Computed values

formula  space group  case  functional  result
Ca3CoC4  C2/m  -0.5% biaxial strain in the (100) plane  DFT-PBEsol  lowest optical phonon at the zone centre (negative if imaginary) 82.24 cm⁻¹
NbTiB4  P6/mmm  -  DFT-PBEsol  volume 8.7 Å³/atom